{"compound": "GaMe3 adsorbed on bare Rh(111)", "system": "coverage 1.01 per nm², reacted: split into GaCH3 (on Rh) and 2 × CH3 (on Rh), 2 Ga-C bonds opened", "method": "r²SCAN+rVV10", "remark": "this method missed its lab check", "reactive adsorption energy from the gas (negative if exothermic) [eV]": -2.99}
{"compound": "a-InGaZnO (In:Ga:Zn = 3:1:2)", "system": "O atom (bonded to 2 In and 2 Zn; 1.90 Å from the defect) at interstitial H (charge -1; as a hydroxyl; nearest metals Zn at 2.3 Å, Zn at 2.5 Å, In at 2.6 Å, In at 2.6 Å and In at 2.9 Å)", "method": "r2SCAN", "remark": "not checked against measurements; a learned potential made the glass; it may ionize in a larger cell; metals trap two of the electrons, and in HSE06 such forms are almost never as stable as charge +1; without the cell's charged background, about 0.2 eV higher per unit of positive charge; with the core hole its sign may differ", "O 1s BE shift (initial state only) vs. mean O BE of the defect-free film [eV]": 0.45, "ΔEB(O 1s, initial state) with respect to the same site in the defect-free cell [eV]": 0.30}
{"compound": "Ir(acac)3 adsorbate on the (111) face of Ir bearing an adlayer of 11.2 aluminum atoms per square nanometer", "system": "1.61 nm² cell, acac: acetylacetonate", "method": "r²SCAN+rVV10//rev-vdW-DF2", "remark": "the same calculation in rev-vdW-DF2 missed its lab check on clean surfaces; the search may have missed a lower arrangement of the layer; it binds differently on the clean surface", "shift in adsorption energy vs. the clean surface (positive if weaker) [eV]": 2.36}
{"compound": "C", "space_group": "Fd-3m", "system": "(As_C–N_C) defect complex, charge 0, atom: C with 3 C at 1.47 to 1.58 Å and 1 As at 2.26 Å, 2.2 Å from the defect", "method": "PBEsol ΔSCF on r²SCAN geometries", "remark": "such values missed their lab check", "ΔBE(C 1s) vs. defect-free bulk [eV]": -2.36}
{"compound": "wurtzite AlN co-doped with Mg (6.25% of cation sites) and W (2.08% of cation sites)", "system": "zero pressure, one Al44Mg3WN48 SQS, single-domain state", "method": "PBEsol", "remark": "the same calculation in r2SCAN+rVV10 missed its lab check", "d33 piezoelectric coefficient [pm/V]": 7.8, "d31 piezoelectric coefficient [pm/V]": -3.0, "d15 piezoelectric coefficient [pm/V]": -3.1, "clamped-film piezoelectric coefficient d33,f along c [pm/V]": 5.70}
{"compound": "gaseous CHF2Cl", "system": "name: chlorodifluoromethane", "method": "B2GP-PLYP-D3(BJ)//ωB97X-D3(BJ)", "vertical ionisation energy (VIE) [eV]": 12.50, "adiabatic IE [eV]": 11.83}
{"compound": "Langmuir–Hinshelwood step CH3CH2OH* + F* → CH3CH2O* + HF* on the (110) surface of Mo precovered with 10.7 F per nm²", "system": "supercell area of 1.12 nm²", "method": "optB88-vdW//rev-vdW-DF2", "remark": "the same calculation in rev-vdW-DF2 missed its lab check on clean surfaces' barriers; an adsorbed state may be short-lived; the layer has a lower arrangement that the search missed", "transition-state energy relative to the separately adsorbed products [eV]": 0.77}
{"compound": "gas-phase ligand exchange between AlCl3 and SiH2I2 to form AlCl2I and SiH2ClI", "method": "transition-state theory with Eckart tunneling on PW6B95-D3(BJ)//ωB97X-D3(BJ)", "remark": "not checked against measurements", "log10(k∞/cm³ molecule⁻¹ s⁻¹) at 100 °C": -18.8, "log10(k∞/cm³ molecule⁻¹ s⁻¹) at 200 °C": -18.0, "log10(k∞/cm³ molecule⁻¹ s⁻¹) at 300 °C": -17.4, "log10(k∞/cm³ molecule⁻¹ s⁻¹) at 400 °C": -17.0}
{"compound": "the gas-phase dissociation Fe(CO)3(NH3)⁻ → Fe(CO)3⁻ + NH3", "method": "ωB97M-V//ωB97X-D3(BJ)", "remark": "not checked against measurements; spin-contaminated; a ground state's spin is unsure", "dissociation energy D_0 [eV]": 0.29}
{"compound": "gas-phase dissociation GeCl3(Me-amd)⁺ → GeCl3 + Me-amd⁺ (rearranged)", "system": "Me-amd: N,N'-dimethylacetamidinato", "method": "ωB97M-V//ωB97X-D3(BJ)", "remark": "not checked against measurements", "dissociation energy D_0 [eV]": 3.16}
{"compound": "adsorbed WOCl4 on clean RuAl(110)", "system": "coverage 1.00 per nm², reacted: split into WOCl3 (on Al and Ru) and Cl (on Al and Ru), 1 W-Cl bond opened", "method": "r²SCAN+rVV10", "remark": "this method missed its lab check; other products may be lower", "reactive adsorption energy from the gas (negative if exothermic) [eV]": -4.57}
{"compound": "gas-phase reaction InMe2(OiPr) + NH3 → InMe2(NH2) + iPrOH", "method": "ωB97M(2)//PBE0-D3(BJ)", "remark": "not checked against measurements", "enthalpy change of the reaction at 298 K [kJ mol⁻¹]": 28.0}
{"compound": "the gas-phase ligand exchange MoF6 + BCl3 → MoClF5 + BCl2F", "method": "ωB97M-V//ωB97X-D3(BJ)", "remark": "not checked against measurements", "singlet TS enthalpy at 298 K with respect to the isolated reactants (step 2 of 2) [kJ mol⁻¹]": 36.9}
{"compound": "aqueous-phase complexation reaction Ti(OH)4(H2O)2 + C2H2O4 ⇌ Ti(C2O4)(OH)2(H2O)2 + 2 H2O", "system": "ligand, in any protonation state: oxalate", "method": "r²SCAN-D4/SMD//B3LYP-D4 with no outer waters", "remark": "not checked against measurements, and ωB97M-V/SMD's mean absolute error on binding constants is 8.1 log units", "log_10 K (25 °C)": 13.8}
{"compound": "reaction Ta(HN(CH3)2)(N(CH3)2)3(NH)* → Ta(N(CH3)2)3(NH)* + HN(CH3)2* on N-terminated ε-TaN(10-11)", "method": "harmonic transition-state theory on rev-vdW-DF2", "remark": "this method missed its lab check on barriers", "log10 kf(200 °C) in s⁻¹": 9.4, "log10 kf(300 °C) in s⁻¹": 10.0, "log10 kf(400 °C) in s⁻¹": 10.5, "base-10 logarithm of the per-site reverse rate constant in s⁻¹ at 300 °C and unit coverages": -11.0}
{"compound": "an isolated pair of neutral V and Nb atoms", "system": "lowest electronic state found, spin-unrestricted", "method": "scalar-relativistic r²SCAN", "N↑ − N↓ at 0.6 Å separation": 0.00, "N↑ − N↓ at 0.7 Å separation": 0.00, "N↑ − N↓ at 0.8 Å separation": 0.00, "N↑ − N↓ at 0.9 Å separation": 0.00, "N↑ − N↓ at 1 Å separation": 0.00, "N↑ − N↓ at 1.1 Å separation": 0.00}